Q: What does PBEsol give for layered hexagonal Al<sub>0.67</sub>Sc<sub>0.33</sub>N alloyed with Y (16.7% of the cation sublattice), flat layers imposed (clamped to the wurtzite phase's (0001) plane at +3% biaxial strain, one quasi-random Al24Sc16Y8N48 cell) (remark: not checked against measurements)?
A: The a is 3.515 angstrom and the c-axis lattice constant is 4.481 angstrom.

Task: estimate the r2SCAN+rVV10 result for the polar Pca2₁ phase of Hf<sub>0.75</sub>Zr<sub>0.25</sub>O<sub>2</sub> with 12.5 cat.% Sc and compensating vacancies on 3.12% of O sites (stress-free, one quasi-random Hf21Zr7Sc4O62 cell) (remark: not checked against measurements).
Answer: a 5.209 angstrom, cell length b 5.034 angstrom and c-axis lattice constant 5.075 angstrom

Q: What does r²SCAN give for ZB ZnO containing 8.33% sodium and 8.33% yttrium (cation basis) (stress-free, one quasi-random Zn40Na4Y4O48 cell) (remark: not checked against measurements)?
A: The a is 4.635 angstrom.

Task: estimate the PBEsol result for ZB AlN containing 8.33% strontium and 8.33% hafnium (cation basis) (stress-free, one quasi-random Al40Sr4Hf4N48 cell) (remark: not checked against measurements).
Answer: a 4.507 angstrom

Q: What does r²SCAN give for BaZrO<sub>3</sub> in Pm-3m (cubic perovskite structure)?
A: The lattice constant a is 4.205 angstrom.

Task: estimate the PBEsol result for zinc blende Al0.75Sc0.25N with Si on 8.33% of the cation sites and C on 8.33% of the anion sites (stress-free, one quasi-random Al32Sc12Si4C4N44 cell) (remark: not checked against measurements).
Answer: a 4.493 angstrom

Q: What does r2SCAN+rVV10 give for perovskite SrZrO3 with 1 Ga for Zr and 1 Ta for Zr in 8 formula units (lowest arrangement found, stress-free, space group P-1, pseudocubic axes a ≤ b ≤ c) (remark: not checked against measurements)?
A: The lattice constant a is 4.057 angstrom, the unit-cell dimension b is 4.060 angstrom, the c lattice parameter is 4.069 angstrom, the volume per formula unit is 67.01 Å3, the average bond angle at anions shared by neighboring octahedra is 158.8 degrees and the greatest deviation of any interaxial angle from 90° is 0.1 degrees.

Q: What does r2SCAN+rVV10 give for the (010) 180° domain wall in orthorhombic Pca21 Zr<sub>0.875</sub>Ce<sub>0.125</sub>O<sub>2</sub> (with the tetragonal pattern kept and the polar layers in register, one random arrangement of 216 sites)?
A: The lattice parameter a of a single domain is 5.305 angstrom, the lattice constant b (of a single domain) is 5.115 Å and the c<sub>single</sub>-domain is 5.139 angstrom.

Q: What does HSE06 give for the polar Pca2₁ phase of ZrO<sub>2</sub> with 6.25 cat.% Mg and 12.5 cat.% Nb (stress-free, one quasi-random Zr26Nb4Mg2O64 cell) (remark: not checked against measurements)?
A: The a is 5.262 angstrom, the cell length b is 5.024 angstrom and the c-axis lattice constant is 5.062 angstrom.

Q: What does PBEsol give for a perovskite (SrZrO<sub>3</sub>)_8 cell with 1 H inserted interstitially and Ga occupying 1 of the Zr positions (lowest arrangement found, stress-free, space group P1, pseudocubic axes a ≤ b ≤ c) (remark: not checked against measurements)?
A: The lattice constant a is 4.063 angstrom, the unit-cell dimension b is 4.074 angstrom, the c lattice parameter is 4.089 angstrom, the volume per formula unit is 67.69 Å3, the average bond angle at anions shared by neighboring octahedra is 155.6 degrees and the greatest deviation of any interaxial angle from 90° is 0.6 degrees.

Q: What does r2SCAN+rVV10 give for ZnO, layered hexagonal, buckling suppressed by constraint, Sc dopant on 12.5% and compensating V<sub>cation</sub> on 6.25% of cation sites (stress-free, one quasi-random Zn39Sc6O48 cell)?
A: The a is 3.426 angstrom and the c-axis lattice constant is 4.485 angstrom.

Q: What does LDA give for the polar Pca2₁ phase of HfO<sub>2</sub> with 6.25 cat.% Sr and 12.5 cat.% Ta (stress-free, one quasi-random Hf26Ta4Sr2O64 cell) (remark: not checked against measurements)?
A: The a is 5.192 angstrom, the cell length b is 4.991 angstrom and the c-axis lattice constant is 5.042 angstrom.

Task: estimate the r2SCAN+rVV10 result for perovskite-phase BaTiO<sub>3</sub> with Zn occupying 1 of the Ti sites and La occupying 2 of the Ba sites in 8 formula units (lowest arrangement found, stress-free, space group Cm, pseudocubic axes a ≤ b ≤ c) (remark: not checked against measurements).
Answer: lattice constant a 3.961 angstrom, unit-cell dimension b 3.997 angstrom, c lattice parameter 3.997 angstrom, volume per formula unit 63.27 Å3, average bond angle at anions shared by neighboring octahedra 172.7 degrees and greatest deviation of any interaxial angle from 90° 0.3 degrees

Q: What does r²SCAN give for layered hexagonal AlN alloyed with Y (33.3% of the cation sublattice), flat layers imposed (clamped to the wurtzite phase's (0001) plane at +2% biaxial strain, one quasi-random Al32Y16N48 cell) (remark: not checked against measurements)?
A: The a is 3.417 angstrom and the c-axis lattice constant is 4.768 angstrom.

Q: What does LDA give for layered hexagonal AlN alloyed with Mg and Ge (25% and 25% of the cation sublattice, respectively), flat layers imposed (stress-free, one quasi-random Al24Mg12Ge12N48 cell) (remark: not checked against measurements)?
A: The a is 3.339 angstrom and the c-axis lattice constant is 4.233 angstrom.

Task: estimate the LDA result for rock-salt AlN co-doped with 4.17 at.% Ca and 4.17 at.% Sn (cation basis) (stress-free, one quasi-random Al44Ca2Sn2N48 cell) (remark: not checked against measurements).
Answer: a 4.078 angstrom

Task: estimate the PBEsol result for C-doped CaTiO<sub>3</sub> perovskite (1 C replacing Ti per 8 f.u.) (stress-free, space group P1, pseudocubic axes a ≤ b ≤ c) (remark: not checked against measurements).
Answer: lattice constant a 3.799 angstrom, unit-cell dimension b 3.815 angstrom, c lattice parameter 3.829 angstrom, volume per formula unit 55.46 Å3, average bond angle at anions shared by neighboring octahedra 151.7 degrees and greatest deviation of any interaxial angle from 90° 1.8 degrees

Task: estimate the LDA result for ZB GaN containing 8.33% calcium and 4.17% niobium (cation basis) (stress-free, one quasi-random Ga42Ca4Nb2N48 cell) (remark: not checked against measurements).
Answer: a 4.530 angstrom

Task: estimate the r²SCAN result for Hf<sub>0.5</sub>Zr<sub>0.5</sub>O<sub>2</sub> in the polar orthorhombic Pca2_1 structure with Sr replacing 3.12% of the cations and O vacancies on 1.56% (compensating) and 1.56% (uncompensated) of the O sites (stress-free, one quasi-random Zr16Hf15SrO62 cell) (remark: not checked against measurements).
Answer: a 5.259 angstrom, cell length b 5.064 angstrom and c-axis lattice constant 5.104 angstrom

Q: What does LDA give for the polar Pca2₁ phase of HfO<sub>2</sub> with 6.25 cat.% Y and 3.12 cat.% W (stress-free, one quasi-random Hf29Y2WO64 cell) (remark: not checked against measurements)?
A: The a is 5.193 angstrom, the cell length b is 4.992 angstrom and the c-axis lattice constant is 5.012 angstrom.

Task: estimate the LDA result for Zn/Ta-substituted BaTiO<sub>3</sub> in the perovskite structure (1 Ti-site Zn and 2 Ti-site Ta per 8 f.u.) (lowest arrangement found, stress-free, space group Cm, pseudocubic axes a ≤ b ≤ c) (remark: not checked against measurements).
Answer: lattice constant a 3.983 angstrom, unit-cell dimension b 3.983 angstrom, c lattice parameter 3.987 angstrom, volume per formula unit 63.26 Å3, average bond angle at anions shared by neighboring octahedra 175.8 degrees and greatest deviation of any interaxial angle from 90° 0.1 degrees

Q: What does HSE06 give for polar orthorhombic (Pca21) ZrO2 with Ca on 3.12% of the cation sites and W on 3.12% of the cation sites (stress-free, one quasi-random Zr30CaWO64 cell) (remark: not checked against measurements)?
A: The a is 5.278 angstrom, the cell length b is 5.061 angstrom and the c-axis lattice constant is 5.090 angstrom.

Task: estimate the PBEsol result for NbAl<sub>3</sub> in I4/mmm (D022 structure, under a constant hydrostatic pressure of 4 GPa).
Answer: lattice constant a 3.790 angstrom and c lattice constant 8.485 angstrom

Q: What does LDA give for anatase TiO2 with 1 Lu for Ti and 1 interstitial H in 16 formula units (lowest arrangement found, stress-free, space group Pm, the ideal anatase cell's axes a ≤ b) (remark: not checked against measurements)?
A: The lattice constant a is 3.757 angstrom, the unit-cell dimension b is 3.759 angstrom, the c lattice parameter is 9.601 angstrom, the volume per formula unit is 33.89 Å3 and the greatest deviation of any interaxial angle from 90° is 0.3 degrees.